We ran r²SCAN on MgHf2Zn3 (space group P4/mmm, no. 123) and found that its formation energy is -0.17 eV/atom.
When CsK2Na3I6 (space group C2/m) is calculated with r²SCAN+rVV10, the formation energy is -1.57 eV/atom.